DFT results

* amorphous indium-zinc oxide (1:2 In:Zn), O atom (neighbours Zn at 1.97 Å (which has 4 O), Zn at 2.07 Å (5 O), In at 2.08 Å (5 O), In at 2.29 Å (5 O); 2.93 Å from the defect) at an O vacancy (charge 0; the missing O was bonded to 1 In and 3 Zn; nearest metals Zn at 1.7 Å, Zn at 1.8 Å, In at 2.2 Å, Zn at 2.7 Å and In at 3.0 Å): LAK on r2SCAN geometries (remark: such values missed their lab check; a learned potential made the glass; it may ionize in a larger cell; includes a lasting rearrangement of the glass) quadrupole coupling C_Q of ¹⁷O -3.39 MHz, field-gradient asymmetry η 0.68
* amorphous phase of In-Ga-Zn-O with 1:4:1 cation stoichiometry, O atom (bonded to 1 In, 1 Ga and 1 Zn at 1.86 to 2.05 Å), defect-free, quenched sample 7: r2SCAN meta-GGA (remark: such values missed their lab check; a learned potential made the glass) quadrupole coupling C_Q of ¹⁷O 5.12 MHz, field-gradient asymmetry η 0.66
* amorphous indium-gallium oxide (1:5 In:Ga), O atom (bonded to 1 In and 2 Ga at 1.84 to 2.14 Å), defect-free, quenched sample 8: r2SCAN meta-GGA (remark: such values missed their lab check; a learned potential made the glass) quadrupole coupling C_Q of ¹⁷O 5.34 MHz, field-gradient asymmetry η 0.67
* amorphous phase of In-Ga-Zn-O with 2:3:1 cation stoichiometry, O atom (neighbours Ga at 1.84 Å (which has 4 O), In at 2.02 Å (4 O), In at 2.08 Å (5 O); 2.44 Å from the defect) at an O vacancy holding one H (charge +1; as H on metal; the missing O was bonded to 3 In and 1 Ga; nearest metals In at 2.3 Å, In at 2.4 Å, Ga at 2.4 Å, In at 2.5 Å and Ga at 2.8 Å): r2SCAN meta-GGA (remark: such values missed their lab check; a learned potential made the glass) quadrupole coupling C_Q of ¹⁷O 5.03 MHz, field-gradient asymmetry η 0.25
* amorphous indium-gallium oxide (3:1 In:Ga), O atom (bonded to 4 In; 3.31 Å from the defect) at an O vacancy holding two H (charge 0; as two H on metals; the missing O was bonded to 3 In and 1 Ga; nearest metals Ga at 2.1 Å, In at 2.2 Å, In at 2.2 Å, In at 2.3 Å and In at 3.6 Å): HSE06 on r2SCAN geometries (remark: such values missed their lab check; a learned potential made the glass) quadrupole coupling C_Q of ¹⁷O 2.72 MHz
* amorphous gallium-zinc oxide (5:1 Ga:Zn), O atom (bonded to 2 Ga and 1 Zn at 1.85 to 1.92 Å), defect-free, quenched sample 4: r2SCAN meta-GGA (remark: such values missed their lab check; a learned potential made the glass) quadrupole coupling C_Q of ¹⁷O 4.68 MHz, field-gradient asymmetry η 0.62
* amorphous Ga-Zn oxide (Ga:Zn = 2:1), O atom (bonded to 2 Ga and 1 Zn; 3.75 Å from the defect) at interstitial H (charge -1; as a hydroxyl; nearest metals Ga at 2.5 Å, Zn at 2.5 Å, Zn at 2.5 Å, Zn at 2.6 Å and Ga at 2.7 Å): HSE06 on r2SCAN geometries (remark: such values missed their lab check; a learned potential made the glass; metals trap two of the electrons; includes a lasting rearrangement of the glass) quadrupole coupling C_Q of ¹⁷O 4.46 MHz
* amorphous gallium-zinc oxide (1:2 Ga:Zn), O atom (bonded to 1 Ga and 3 Zn; 3.03 Å from the defect) at an O vacancy with one H 4.0 Å away (charge -1; as H on metal; the missing O was bonded to 1 Ga and 2 Zn; the metals nearest to the vacant site are Zn at 1.4 Å, Zn at 1.7 Å, Ga at 2.1 Å, Ga at 3.1 Å and Zn at 3.2 Å): r2SCAN meta-GGA (remark: such values missed their lab check; a learned potential made the glass; metals trap two of the electrons, and in HSE06 such forms are almost never as stable as charge +1; the sign means little, as η is near 1) quadrupole coupling C_Q of ¹⁷O 2.10 MHz, field-gradient asymmetry η 0.92